{"formula": "InGaZnO4 in the amorphous phase", "case": "Zn atom (neighbours O at 1.91, 2.01 and 2.03 Å; H at 1.67 Å; nearest metal Zn at 2.98 Å; 1.67 Å from the defect) at interstitial H (charge -1; as H on metal; nearest metals Zn at 1.7 Å, Zn at 1.7 Å, Zn at 2.6 Å, Zn at 2.8 Å and Zn at 3.3 Å)", "xc": "DFT-r2SCAN", "remark": "such values missed their lab check; a learned potential made the glass; usually not the lowest form at this charge; includes a lasting rearrangement of the glass; the sign means little, as η is near 1", "⁶⁷Zn quadrupole coupling C_Q (eQV_zz/h) [MHz]": 19.2, "asymmetry parameter of the nuclear quadrupole interaction": 0.97}